PBEsol on HSE06 geometries predicts that a defect pair of a N substitutional on As and a Se substitutional on As in zinc-blende gallium arsenide (charge 0, spin 1/2, about Cs symmetry, nucleus: Ga with 1 N at 2.06 Å and 3 As at 2.50 to 2.52 Å, 3.36 Å from the atom with the most spin, mean of 2 alike) (remark: this charge is never the stable one; the cell is far too small for this state; the isotropic part lacks core polarization) has a ⁶⁹Ga isotropic hyperfine coupling of 362 MHz and a Ga-69 dipolar hyperfine constant A_dip (A∥ = A_iso + 2A_dip) of 2.82 MHz.
DD-PBE0 on HSE06 geometries gives Be on Ga's site next to Ca on Ga's site in β-Ga2O3 (space group C2/m) (charge -1, spin 1/2, on the Ga site with 4 O at a mean 1.84 Å and the Ga site with 6 O at a mean 2.00 Å, about C1 symmetry, nucleus: Ga with 6 O at 1.92 to 2.08 Å, 4.0 Å from the atom with the most spin) (remark: the isotropic part lacks core polarization) a ⁶⁹Ga isotropic hyperfine coupling of -10.2 MHz and a Ga-69 dipolar hyperfine constant A_dip (A∥ = A_iso + 2A_dip) of 0.66 MHz.
hybrid DFT (HSE06) predicts that a defect pair of a Ge substitutional on Ga and a native N interstitial in hexagonal gallium nitride (charge +1, spin 1/2, about C1 symmetry, nucleus: Ga with 4 N at 1.93 to 1.95 Å, 4.54 Å from the atom with the most spin) (remark: the isotropic part lacks core polarization) has a ⁶⁹Ga isotropic hyperfine coupling of 14.5 MHz and a Ga-69 dipolar hyperfine constant A_dip (A∥ = A_iso + 2A_dip) of 2.26 MHz.
hybrid DFT (HSE06) gives a defect pair of a Ga substitutional on Al and a S substitutional on N in wurtzite aluminum nitride (space group P63mc) (charge 0, spin 1/2, about Cs symmetry, nucleus: Ga with 3 N at 1.96 to 1.97 Å, 1 S at 2.36 Å and 1 Al at 2.63 Å, part of the defect and with the most spin) (remark: the isotropic part lacks core polarization) a ⁶⁹Ga isotropic hyperfine coupling of 1405 MHz and a Ga-69 dipolar hyperfine constant A_dip (A∥ = A_iso + 2A_dip) of 78.8 MHz.
r2SCAN on HSE06 geometries predicts that Si on Ga's site next to a vacancy of Ga in zinc-blende GaP (space group F-43m) (charge -1, spin 1/2, about C1 symmetry, nucleus: Ga with 4 P at 2.35 to 2.38 Å, 2.35 Å from the atom with the most spin) (remark: the isotropic part lacks core polarization; in a test radical the isotropic part was over 25% off the all-electron value) has a ⁶⁹Ga isotropic hyperfine coupling of -39.7 MHz and a Ga-69 dipolar hyperfine constant A_dip (A∥ = A_iso + 2A_dip) of 1.95 MHz.